First-principles data

A freestanding 1.69-nm-thick (111)-oriented thin film of hafnium nitride (Fm-3m) (13 atomic layers, both faces Hf-terminated, 300 K, current along [1-21]) was studied in r²SCAN (remark: not checked against measurements; magnetic here, unlike the bulk, perhaps spuriously; functionals differ widely on its moments), where its ballistic conductance per unit width G/W equals 13.5 G₀/nm, its conductance per unit cross-section in the ballistic limit equals 0.617 ×10¹⁵ S/m², its conductance per unit cross section relative to bulk in the ballistic limit equals 0.533, its bulk-normalized conductivity (CRTA, same τ as bulk) equals 0.286 and its majority-spin fraction of the ballistic conductance equals 45 %. Ga on Hf's site next to Ta on Hf's site in HfZrO4 (Pc) (polar orthorhombic phase, Hf and Zr in alternate (001) planes, charge +1, spin 1/2, about C1 symmetry, nucleus: Ga with 6 O at 1.97 to 2.05 Å, part of the defect, 2.02 Å from the atom with the most spin) was studied in PBEsol on HSE06 geometries (remark: a lower, rearranged state exists), where its nuclear quadrupole coupling constant (NQCC) of gallium-69 equals 11.3 MHz and its spin density integrated over the atom's Voronoi cell equals -0.007 electrons. A F_{N}-Sc_{Ga} pair in wurtzite gallium nitride (P6_3mc) (in its lowest form at each charge) was studied in HSE06 (remark: not checked against measurements), where its relaxation volume ΔV_rel of the +2 charge state, Fermi energy at the valence band edge equals 11.2 Å³, its relaxation volume in charge state +2 with the Fermi level at the conduction band minimum equals 23.4 Å³, its linear strain dependence of the formation energy under in-plane biaxial tension on (001), defect charge +2, Fermi level pinned at the valence band edge equals -297 meV/%, its strain derivative of the defect formation energy for uniaxial stress along [100] (tensile strain positive), charge state +2, EF at the VBM, minimum over defect orientations equals -102 meV/% and its max ∂E_form/∂ε for [100] uniaxial stress, tension positive, maximum taken over orientations, charge state q = +2, εF = VBM equals -98 meV/%. The etch step (*Ge)GeH2(OH) + HCl(g) → *GeH + GeH2Cl(OH)(g) (HCl breaking the last Ge-Ge back bond) on Ge(111) surface with each topmost Ge atom bonded to one H atom (1.25 nm² cell) was studied in RPBE//r2SCAN+rVV10 (remark: not checked against measurements), where its energy of adsorption before reaction (negative = favourable) equals -0.12 eV, its E(separated products) − E(separated reactants) equals -0.43 eV, its ΔE_rxn from isolated reactants to adsorbed products (before desorption) equals -0.26 eV and its energy required to desorb the volatile reaction product equals -0.17 eV.